r2SCAN+rVV10 run on Cs2TaI6 in Fm-3m finished: electron density of states mass = 1.5 m_e, effective density of conduction states at 300 K = 4.6e+19 per cm³, distance to the next conduction band of its spin = 0.00 eV, distance to the conduction bottom of the other spin = 0.44 eV, hole mass = 2.6 m_e, hole density of states mass = 4.7 m_e
r2SCAN run on Yb2(CN2)3 in R-3c, #167 finished: electron density of states mass = 16 m_e, effective density of conduction states at 300 K = 1.6e+21 per cm³, distance to the next conduction band of its spin = 0.00 eV, distance to the conduction bottom of the other spin = 4.12 eV, hole mass = 2.1 m_e, hole density of states mass = 1.2 m_e
r2SCAN+rVV10 run on Sr3AsP in C2/c, #15 finished: electron density of states mass = 0.27 m_e, effective density of conduction states at 300 K = 3.5e+18 per cm³, distance to the next conduction band = 0.70 eV, hole mass = 1.5 m_e, hole density of states mass = 1.7 m_e, effective density of valence states at 300 K = 5.6e+19 per cm³
r2SCAN+rVV10 run on mercury hafnium sulfide (HgHfS2) in R3m, #160 finished: electron density of states mass = 1.4 m_e, effective density of conduction states at 300 K = 4.1e+19 per cm³, distance to the next conduction band = 2.10 eV, hole mass = 0.85 m_e, hole density of states mass = 3.3 m_e, effective density of valence states at 300 K = 1.5e+20 per cm³
r2SCAN run on LiSrAlF6 (LiSAF) in P-31c, #163 finished: electron density of states mass = 0.59 m_e, effective density of conduction states at 300 K = 1.1e+19 per cm³, distance to the next conduction band = 1.06 eV, hole mass = 24 m_e, hole density of states mass = 32 m_e, effective density of valence states at 300 K = 4.6e+21 per cm³
r2SCAN run on HgNb2O6 in C2/m finished: electron density of states mass = 1.1 m_e, effective density of conduction states at 300 K = 2.9e+19 per cm³, distance to the next conduction band = 0.67 eV, hole mass = 1.0 m_e, hole density of states mass = 1.2 m_e, effective density of valence states at 300 K = 3.3e+19 per cm³
r2SCAN run on BaTe3O7 in P21/c finished: electron density of states mass = 4.2 m_e, effective density of conduction states at 300 K = 2.1e+20 per cm³, distance to the next conduction band = 0.00 eV, hole mass = 15 m_e, hole density of states mass = 16 m_e, effective density of valence states at 300 K = 1.6e+21 per cm³
r2SCAN run on LiBaLaTeO6 in F-43m finished: electron density of states mass = 11 m_e, effective density of conduction states at 300 K = 9.2e+20 per cm³, distance to the next conduction band = 0.01 eV, hole mass = 2.1 m_e, hole density of states mass = 7.2 m_e, effective density of valence states at 300 K = 4.9e+20 per cm³